## single silicon vacancy near the boundary between SiO$_{2}$ and (110) Si$_{0.75}$Ge$_{0.25}$ epitaxially strained to Si, 6.5 Å into the Si0.75Ge0.25 from interface 2, at a site bonded to 2 Ge + 2 Si
HSE results
remark: one site in one model; one charge is only metastable; this method missed its lab check
transition level above valence band of Si0.75Ge0.25 (+2/+1): -0.36 eV
transition level below conduction band of Si0.75Ge0.25 (+2/+1): 1.26 eV
transition level above valence band of amorphous SiO2 (+2/+1): 3.49 eV
transition level below conduction band of amorphous SiO2 (+2/+1): 3.98 eV
transition level above valence band of Si0.75Ge0.25 (+1/0): -0.26 eV
transition level below conduction band of Si0.75Ge0.25 (+1/0): 1.16 eV